First-principles data

crystal & system & method & remark & energy barrier measured from the isolated adsorbed reactants [eV] \\
\hline
elementary reaction Ru(acac)3(ads) + O(ads) → Ru(CH3C(O)CHC(CH2)O)(acac)2(ads) + OH(ads) on the Ru(10-11) surface & acac: acetylacetonate & r²SCAN+rVV10//rev-vdW-DF2 & the same calculation in rev-vdW-DF2 missed its lab check; close to its periodic image, so may depend on the cell's size; the barrier may be too low, as DFT didn't follow the whole path & 1.06 \\
the reaction Al(CH3)2* + MoCl4* → Al(CH3)2Cl* + MoCl3* on Mo(110) & - & rev-vdW-DF2 & this method missed its lab check; close to its periodic image, so may depend on the cell's size; only an estimate, as no saddle converged; the top lies below the separated reactants or products & 0.12 \\